{"formula": "LiPtSn", "sg": "F-43m", "xc": "HSE06", "C44 [GPa]": 12.64, "Poisson's ratio (Voigt–Reuss–Hill average)": 0.429, "longitudinal wave speed c_L in a polycrystal [km s⁻¹]": 3.386, "polycrystalline transverse sound velocity [km s⁻¹]": 1.196, "θ_D from elastic constants [K]": 150.6}
{"formula": "Sc3IrO6", "sg": "R-3", "xc": "SevenNet-l3i5 (machine-learned potential)", "C44 [GPa]": 55.25, "Poisson's ratio (Voigt–Reuss–Hill average)": 0.363, "longitudinal wave speed c_L in a polycrystal [km s⁻¹]": 6.587, "polycrystalline transverse sound velocity [km s⁻¹]": 3.057, "θ_D from elastic constants [K]": 445.9}
{"formula": "ordered TlO3Br0.5Cl0.5", "sg": "#160", "xc": "MACE-MPA-0 (machine-learned potential)", "C44 [GPa]": 6.24, "Poisson's ratio (Voigt–Reuss–Hill average)": 0.322, "longitudinal wave speed c_L in a polycrystal [km s⁻¹]": 2.302, "polycrystalline transverse sound velocity [km s⁻¹]": 1.180, "θ_D from elastic constants [K]": 144.9}
{"formula": "Al5Cu2Ni2Ir", "sg": "#99", "xc": "PET-OMat-S (machine-learned potential)", "C44 [GPa]": 98.57, "Poisson's ratio (Voigt–Reuss–Hill average)": 0.327, "longitudinal wave speed c_L in a polycrystal [km s⁻¹]": 5.576, "polycrystalline transverse sound velocity [km s⁻¹]": 2.826, "θ_D from elastic constants [K]": 402.7}
{"formula": "Co3Ta2Si", "sg": "#194", "xc": "MACE-MPA-0 (machine-learned potential)", "C44 [GPa]": 86.91, "Poisson's ratio (Voigt–Reuss–Hill average)": 0.299, "longitudinal wave speed c_L in a polycrystal [km s⁻¹]": 5.798, "polycrystalline transverse sound velocity [km s⁻¹]": 3.103, "θ_D from elastic constants [K]": 441.4}
{"formula": "ordered In0.5Al0.5P0.5Sb0.5", "sg": "#156", "xc": "PBEsol+D3", "C44 [GPa]": 21.46, "Poisson's ratio (Voigt–Reuss–Hill average)": 0.297, "empirical-model Hv [GPa]": 4.333, "longitudinal wave speed c_L in a polycrystal [km s⁻¹]": 4.692, "polycrystalline transverse sound velocity [km s⁻¹]": 2.522, "θ_D from elastic constants [K]": 279.1}
{"formula": "GaNb4C2As", "sg": "#187", "xc": "PET-OMAD-S (machine-learned potential)", "C44 [GPa]": 141.0, "Poisson's ratio (Voigt–Reuss–Hill average)": 0.262, "longitudinal wave speed c_L in a polycrystal [km s⁻¹]": 6.312, "polycrystalline transverse sound velocity [km s⁻¹]": 3.584, "θ_D from elastic constants [K]": 490.3}
{"formula": "ZrLi2Br6", "sg": "#162", "xc": "MACE-MPA-0+D3(BJ) (machine-learned potential)", "C44 [GPa]": 5.75, "Poisson's ratio (Voigt–Reuss–Hill average)": 0.254}
{"formula": "Pt3Cr2", "sg": "#139", "xc": "SevenNet-l3i5 (machine-learned potential)", "C44 [GPa]": 75.88, "Poisson's ratio (Voigt–Reuss–Hill average)": 0.319, "longitudinal wave speed c_L in a polycrystal [km s⁻¹]": 4.152, "polycrystalline transverse sound velocity [km s⁻¹]": 2.143, "θ_D from elastic constants [K]": 295.3}
{"formula": "Au5TiAs", "sg": "#123", "xc": "PET-OMat-S (machine-learned potential)", "C44 [GPa]": 24.03, "Poisson's ratio (Voigt–Reuss–Hill average)": 0.410, "longitudinal wave speed c_L in a polycrystal [km s⁻¹]": 3.122, "polycrystalline transverse sound velocity [km s⁻¹]": 1.218, "θ_D from elastic constants [K]": 153.8}
{"formula": "GaHf4GeSi2", "sg": "#187", "xc": "PET-MAD-S 1.6 (machine-learned potential)", "C44 [GPa]": 97.83, "Poisson's ratio (Voigt–Reuss–Hill average)": 0.318, "longitudinal wave speed c_L in a polycrystal [km s⁻¹]": 4.158, "polycrystalline transverse sound velocity [km s⁻¹]": 2.146, "θ_D from elastic constants [K]": 265.0}
{"formula": "TaNaO2", "sg": "#194", "xc": "MACE-MPA-0 (machine-learned potential)", "C44 [GPa]": 94.55, "Poisson's ratio (Voigt–Reuss–Hill average)": 0.242, "longitudinal wave speed c_L in a polycrystal [km s⁻¹]": 5.926, "polycrystalline transverse sound velocity [km s⁻¹]": 3.459, "θ_D from elastic constants [K]": 514.0}
{"formula": "Bi4Ag2Mg2Sr3", "sg": "#164", "xc": "r2SCAN", "C44 [GPa]": 23.35, "Poisson's ratio (Voigt–Reuss–Hill average)": 0.240, "longitudinal wave speed c_L in a polycrystal [km s⁻¹]": 3.324, "polycrystalline transverse sound velocity [km s⁻¹]": 1.943, "θ_D from elastic constants [K]": 203.8}
{"formula": "Al3ZnNiPtZr3", "sg": "#174", "xc": "MACE-MPA-0 (machine-learned potential)", "C44 [GPa]": 77.18, "Poisson's ratio (Voigt–Reuss–Hill average)": 0.318, "longitudinal wave speed c_L in a polycrystal [km s⁻¹]": 5.186, "polycrystalline transverse sound velocity [km s⁻¹]": 2.677, "θ_D from elastic constants [K]": 346.1}
{"formula": "NiPd2CoFe4", "sg": "#139", "xc": "EAM (force field)", "C44 [GPa]": 80.06, "Poisson's ratio (Voigt–Reuss–Hill average)": 0.356, "longitudinal wave speed c_L in a polycrystal [km s⁻¹]": 4.863, "polycrystalline transverse sound velocity [km s⁻¹]": 2.301, "θ_D from elastic constants [K]": 332.2}
{"formula": "NiMnZr6", "sg": "#139", "xc": "MACE-MPA-0 (machine-learned potential)", "C44 [GPa]": 40.48, "Poisson's ratio (Voigt–Reuss–Hill average)": 0.357, "longitudinal wave speed c_L in a polycrystal [km s⁻¹]": 4.574, "polycrystalline transverse sound velocity [km s⁻¹]": 2.156, "θ_D from elastic constants [K]": 267.2}
{"formula": "Tl2Hf5N3", "sg": "#166", "xc": "PET-OMat-S (machine-learned potential)", "C44 [GPa]": 80.65, "Poisson's ratio (Voigt–Reuss–Hill average)": 0.282, "longitudinal wave speed c_L in a polycrystal [km s⁻¹]": 4.271, "polycrystalline transverse sound velocity [km s⁻¹]": 2.351, "θ_D from elastic constants [K]": 309.2}
{"formula": "ordered In0.6Ga0.4P", "sg": "#119", "xc": "MACE-MPA-0 (machine-learned potential)", "C44 [GPa]": 44.23, "Poisson's ratio (Voigt–Reuss–Hill average)": 0.296, "empirical-model Hv [GPa]": 5.197, "longitudinal wave speed c_L in a polycrystal [km s⁻¹]": 5.218, "polycrystalline transverse sound velocity [km s⁻¹]": 2.810, "θ_D from elastic constants [K]": 322.3}
{"formula": "Au2Li7", "sg": "#162", "xc": "MACE-MPA-0 (machine-learned potential)", "C44 [GPa]": 7.52, "Poisson's ratio (Voigt–Reuss–Hill average)": 0.394, "longitudinal wave speed c_L in a polycrystal [km s⁻¹]": 2.777, "polycrystalline transverse sound velocity [km s⁻¹]": 1.162, "θ_D from elastic constants [K]": 151.5}
{"formula": "CeV2", "sg": "P6/mmm", "case": "on the lattice of LuV2", "xc": "SevenNet-l3i5 (machine-learned potential)", "C44 [GPa]": 18.24, "Poisson's ratio (Voigt–Reuss–Hill average)": 0.338, "longitudinal wave speed c_L in a polycrystal [km s⁻¹]": 3.244, "polycrystalline transverse sound velocity [km s⁻¹]": 1.604, "θ_D from elastic constants [K]": 202.9}
{"formula": "Mn2FeAl3", "sg": "P4/mmm", "xc": "PET-OMat-S (machine-learned potential)", "C44 [GPa]": 128.3, "Poisson's ratio (Voigt–Reuss–Hill average)": 0.283, "longitudinal wave speed c_L in a polycrystal [km s⁻¹]": 6.122, "polycrystalline transverse sound velocity [km s⁻¹]": 3.365, "θ_D from elastic constants [K]": 480.9}
{"formula": "ZnCuAgY3Mg3", "sg": "#174", "xc": "PET-OMat-S (machine-learned potential)", "C44 [GPa]": 33.42, "Poisson's ratio (Voigt–Reuss–Hill average)": 0.327, "longitudinal wave speed c_L in a polycrystal [km s⁻¹]": 4.222, "polycrystalline transverse sound velocity [km s⁻¹]": 2.139, "θ_D from elastic constants [K]": 252.5}
{"formula": "Co7Cr", "sg": "#187", "xc": "MACE-MPA-0 (machine-learned potential)", "C44 [GPa]": 84.38, "Poisson's ratio (Voigt–Reuss–Hill average)": 0.284, "longitudinal wave speed c_L in a polycrystal [km s⁻¹]": 6.142, "polycrystalline transverse sound velocity [km s⁻¹]": 3.373, "θ_D from elastic constants [K]": 506.1}
{"formula": "ordered CdS0.25Te0.75", "sg": "#156", "xc": "SevenNet-0 (machine-learned potential)", "C44 [GPa]": 8.88, "Poisson's ratio (Voigt–Reuss–Hill average)": 0.380, "longitudinal wave speed c_L in a polycrystal [km s⁻¹]": 2.958, "polycrystalline transverse sound velocity [km s⁻¹]": 1.302, "θ_D from elastic constants [K]": 135.3}